DFT results

r²SCAN+rVV10 run on Ba2HOI [C2/m] finished: energy above the convex hull = 4 meV atom⁻¹, cohesive energy (E_coh) = 4.24 eV atom⁻¹, density = 4.95 g/cc, formation energy E_f calculated with spin–orbit coupling (SOC) = -2.019 eV atom⁻¹
DFT (r2SCAN) run on Ca3MgAu4 [P4/mmm] finished: real dielectric function ε1(633 nm) = -8.1, imaginary permittivity ε″ at 633 nm = 11